At the DFT (LDA) level, Al2Ni5U (space group I4/mmm) shows a density of states within about 0.2 eV of the Fermi level of 1.131 states/eV per atom, a spin polarisation near the Fermi level of 70.99 % and a largest spin moment on one atom of 0.879 μB.
According to WC, Hg3SSnTe3 (space group P3m1) has a density of states within about 0.2 eV of the Fermi level of 0.062 states/eV per atom.